Calculated properties

compound, symmetry, method, result
ZrNi2Al3, P6/mmm, DFT (r2SCAN), Drude plasma energy ħΩ_p 4.44 eV; RMS Fermi velocity 5.27 ×10⁵ m/s; interconnect figure of merit ρλ 13.9 ×10⁻¹⁶ Ω m²; smallest intraband plasma frequency 4.31 eV; ħω_p (max) 4.68 eV; best-axis ρλ 13.7 ×10⁻¹⁶ Ω m²
SrMg2Cu, Cmcm, DFT (r2SCAN), Im ε_inter at ħω = 0.5 eV 85; Im ε_inter at ħω = 0.75 eV 40; Im ε_inter at ħω = 1 eV 35; Im ε_inter at ħω = 1.25 eV 19; Im ε_inter at ħω = 1.5 eV 11; Im ε_inter at ħω = 2 eV 15